First-principles data

formula	space group	system	theory	remark	result
cubic Cu6Se8VW	F-43m	-	r²SCAN+rVV10	-	largest atomic moment 0.95 μB; magnetisation 0.03 T; lead of parallel spins over the best other order 8 meV per magnetic atom
Co3Ni9P4	P1	(111) surface	r2SCAN meta-GGA	-	adsorption energy of H by r2SCAN -0.65 eV; adsorption energy of CO by r2SCAN -1.917 eV; adsorption energy of H less that of CO by r2SCAN 1.27 eV
Cu23VO24	P-1	-	r²SCAN+U	-	volume 10.8 Å³/atom
tetragonal Al4Ba	I4/mmm	(110) slab	r2SCAN meta-GGA	-	surface energy 0.93 J/m2
cubic CLa3Pb	Pm-3m	-	r²SCAN+rVV10	-	formation energy -0.58 eV/atom
orthorhombic GaPdSc	Pnma	-	r2SCAN meta-GGA	-	formation energy -0.89 eV/atom
tetragonal GaSeZr	P4/nmm	neutral zirconium-site vacancy (VZr)	r²SCAN+rVV10	-	change of the net moment by a vacancy 0.00 μB
triclinic CuLa2LiO16W4	P1	-	HSE06 hybrid DFT	-	formation energy -2.44 eV/atom
orthorhombic AgGaMg2S4	Pmn2_1	-	r2SCAN meta-GGA	-	shear modulus 21 GPa; Young's modulus 56 GPa
rhombohedral InSnTe	R-3m	-	HSE06 hybrid DFT	-	calculated band gap 0.36 eV
tetragonal AlBCu2S4	I-4	-	r2SCAN meta-GGA	no self-trapped carrier was found	hole self-trapping energy 0.00 eV
cubic magnesium thioaluminate	Fd-3m	(100) slab	r2SCAN meta-GGA	may be polar	surface energy 0.86 J/m2
Ti3MoIr	I4mm	-	r2SCAN meta-GGA	-	volume 15.5 Å³/atom
monoclinic Pt5S6Tl2	P2_1/c	-	r2SCAN meta-GGA	-	density 9.58 g/cm³; energy above competing phases -25 meV/atom; cohesive energy 4.41 eV/atom
Li2BaSiS4	I-42m	-	r2SCAN meta-GGA	-	density 2.90 g/cm³; energy above competing phases -10 meV/atom; cohesive energy 4.30 eV/atom
orthorhombic Al5BaZn2	Immm	-	r2SCAN meta-GGA	-	root-mean-square Fermi velocity 8.18 10⁵ m/s; plasma frequency along a 5.87 eV; plasma frequency along b 3.22 eV; plasma frequency along c 4.07 eV
Magnéli phase O9V5	-	-	r²SCAN+rVV10	-	shear modulus 98 GPa; Young's modulus 255 GPa
D03 Ta3W	Fm-3m	interstitial Mg	r2SCAN meta-GGA	-	binding energy of one added Mg atom -7.47 eV; voltage for one added Mg atom -3.73 V; volume that one added Mg atom takes up 25.4 Å³; change of the cell's net moment with one Mg atom added 0.00 μB
monoclinic Ca2CdSe3	C2/c	-	r²SCAN+rVV10	-	volume 24.8 Å³/atom
Hf5ZrC4	C2/m	(100) surface	r2SCAN meta-GGA	-	adsorption energy of F by r2SCAN -2.755 eV
TiFe2Co5	Pbam	-	r2SCAN meta-GGA	-	volume 11.7 Å³/atom
Co(ClO4)2	R-3	-	r2SCAN meta-GGA	-	volume 13.4 Å³/atom
L12 Pd3Sn	Pm-3m	(211) slab	r2SCAN meta-GGA	-	surface energy 1.48 J/m2
C15 HfNi2	Fd-3m	(211) surface, no spin	r2SCAN meta-GGA	-	surface energy 2.34 J/m2
NaGe2N3	Cmc21	start: r²SCAN	G0W0@r²SCAN	-	least direct gap by G0W0 from r2SCAN 4.61 eV; excess of the least direct gap over the band gap by G0W0 from r2SCAN 0.15 eV
rhombohedral CaSc2Te4	R-3m	-	r2SCAN meta-GGA	-	density 4.82 g/cm³; energy above competing phases 55 meV/atom; cohesive energy 4.27 eV/atom
β-silicon triboride	-	-	r2SCAN meta-GGA	-	shear modulus 139 GPa; Young's modulus 325 GPa
triclinic Hf12NbO32Sn3	P1	-	r2SCAN meta-GGA	-	density 8.82 g/cm³; energy above competing phases 53 meV/atom; cohesive energy 7.16 eV/atom
orthorhombic B6Mo2V3	Cmmm	-	r2SCAN meta-GGA	-	bulk modulus 305 GPa
Li2PtSb	F-43m	-	r2SCAN meta-GGA	-	magnetic moment 0.00 μB/atom
orthorhombic RhRu6Ta5	Immm	Ni at infinite dilution	r2SCAN meta-GGA	-	heat of solution of Ni -0.16 eV; heat of solution of Ni at saturation 0.15 eV; change of volume by one atom of Ni -9.2 Å³
pyrochlore yttrium pyrogermanate	Fd-3m	(211) slab	r2SCAN meta-GGA	a learned potential puts a cut that couldn't be used 0.36 J/m² lower	semilocal electron affinity 2.77 eV; semilocal ionisation energy 6.87 eV